Simulation summary

| Compound | Space group | Case | Theory | Remark | Result |
|---|---|---|---|---|---|
| Hf2ZrNi4Sb4 | I-42m | - | DFT (r2SCAN) | - | cell length a 6.053 Å; c 11.94 Å; theoretical density 8.880 g/cm^3; average nearest-neighbour interatomic distance 2.584 Å |
| Pd6NiAu | P4/mmm | no spin | DFT (PBEsol) | - | electronic density of states near the Fermi level (within about 0.4 eV) 1.762 states/eV per atom; relative energy E_rel (FM-initialized state taken as zero) 79.11 meV per Ni atom |
| Cu2CoAl4 | P4/mmm | - | DFT (PBEsol) | - | electronic density of states near the Fermi level (within about 0.2 eV) 0.413 states/eV per atom; G_Hill 69.17 GPa; VRH-averaged elastic modulus E 176.6 GPa; elastic stiffness c11 244.0 GPa; elastic stiffness c12 43.20 GPa; elastic stiffness c13 101.2 GPa |
| CaInAlSe4 | I-4 | +2% (100) biaxial strain, out-of-plane dimension fixed | DFT (r2SCAN) | - | electron band mass 0.33 m0 |
| MnFe3CoNi | Amm2 | - | DFT-LDA | - | electronic density of states near the Fermi level (within about 0.2 eV) 1.594 states/eV per atom; spin polarisation in the vicinity of the Fermi level -5.41 %; largest local spin magnetic moment μ_spin 2.337 μB |
| Pt4Cd2InGa | P4/mmm | - | PET-MAD-S 1.6 (machine-learned potential) | - | lowest ω_opt(Γ) (< 0 if imaginary) 20.66 cm-1 |
| Mn2CoAl3 | P4/mmm | (001) biaxial strain, ε = +3% | r²SCAN-L | - | total magnetic moment per atom 0.60 μ_B/atom |
| Sr2RhAl | R3m | - | DFT-LDA | - | bulk modulus 34 GPa |
| Lu4CO3 | Cmmm | (001) biaxial strain, ε = -1.5% | DFT (r2SCAN) | doubtful | energy difference ΔE with respect to the unstrained lattice 7.556 meV per atom |
| GeClBr | C2/m | 4 GPa | GAM | - | calculated smallest direct gap 2.246 eV |
| Sr3Zn2Sn2 | Immm | - | DFT (r2SCAN) | - | electronic density of states near the Fermi level (within about 0.2 eV) 0.396 states/eV per atom |
| Sr2SiGeH12 | R-3m | (0001) biaxial strain, ε = +1.2% | hybrid DFT (HSE06) | doubtful | hole effective mass (harmonic mean over directions) 0.724 m0 |
| Ta2Fe3Co | P63/mmc | - | MACE-MPA-0 (machine-learned potential) | - | formation enthalpy -0.21 eV/atom |
| Mo4N3 | I4/mmm | - | N12 | - | volume per atom 10.7 Å³/atom |
| Lu4BiSbS4 | P4/mmm | cell parameters taken from Gd4BiSbS4 | DFT (PBEsol) | - | average nearest-neighbour interatomic distance 2.821 Å; average Lu-site bond length (4 nearest neighbors) 2.603 Å |
| Mg2RuH6 | Fm-3m | - | DFT (PBEsol) | - | electron band mass 0.71 m0 |
| FePd2 | Pnma | - | PBEsol+DMFT | - | max. long-lived d moment (PM state) 2.900 μB; largest unscreened (instantaneous) d-shell local moment 3.021 μB |
| ZrNbAg12Sb2 | I4/mmm | - | DFT (PBEsol) | - | calculated bandgap 0.00 eV |
| Ti4Mn3Fe | P4/mmm | (100) biaxial strain, ε = +3% | DFT (r2SCAN) | - | electronic density of states near the Fermi level (within about 0.2 eV) 1.010 states/eV per atom; average in-plane stress (tensile positive) 10.59 GPa |
| Gd3SnS | Pm-3m | - | optPBE-vdW | - | total magnetic moment per atom 4.15 μ_B/atom |
| Pb2MgSi2O7 | P-421m | - | DFT-LDA | - | volume per atom 13.7 Å³/atom |
| Ge2Te2Se | Cmc21 | - | DFT (PBEsol) | - | volume per atom 25.3 Å³/atom |
| BaZn2Si | R3m | - | BEEF-vdW | - | volume per atom 25.1 Å³/atom |
| MnAu8Cu2 | C2/m | (100) biaxial strain, ε = +1.5% | DFT (PBEsol) | - | electronic density of states near the Fermi level (within about 0.4 eV) 0.324 states/eV per atom; spin polarisation in the vicinity of the Fermi level -7.93 %; largest local spin magnetic moment μ_spin 4.026 μB; energy difference ΔE with respect to the unstrained lattice 2.297 meV per atom; average in-plane stress (tensile positive) 1.498 GPa |
| FeCo10Ni | Pmm2 | 15 GPa | hybrid DFT (HSE06) | - | total magnetic moment per atom 1.85 μ_B/atom |
| MnPtPd2 | P4/mmm | - | DFT (r2SCAN) | - | elastic stiffness c13 152.9 GPa; elastic stiffness c33 244.9 GPa; elastic stiffness c44 100.2 GPa; largest local spin magnetic moment μ_spin 4.239 μB; μ_orb of the most magnetic element 0.013 μB; Hill-averaged Poisson ratio 0.326 |
| ZrHfSi | I4/mmm | - | BLYP | - | electronic density of states near the Fermi level (within about 0.2 eV) 0.636 states/eV per atom |
| Rb2NbBr2I4 | C2/m | uniaxial strain ε = +1% along [100] | vdW-DF3-opt1 | - | electronic density of states near the Fermi level (within about 0.2 eV) 1.102 states/eV per atom |
| FeNi4Zn3 | P4/mmm | (001) biaxial strain, ε = +2% | WC | - | electronic density of states near the Fermi level (within about 0.2 eV) 0.529 states/eV per atom; spin polarisation in the vicinity of the Fermi level -40.72 %; largest local spin magnetic moment μ_spin 2.777 μB |
| Hf2Sn | I4/mcm | - | PET-OMAD-S (machine-learned potential) | without LO-TO splitting | highest phonon wavenumber at q = 0 (without LO–TO splitting) 251 cm-1 |
| Hf2Mn3Fe | R-3m | - | OFR2 | doubtful: it includes the strain energy of another functional's geometry | formation enthalpy -0.28 eV/atom |
| Tm2O2S | P-3m1 | - | DFT (r2SCAN) | - | total magnetic moment per atom 0.80 μ_B/atom |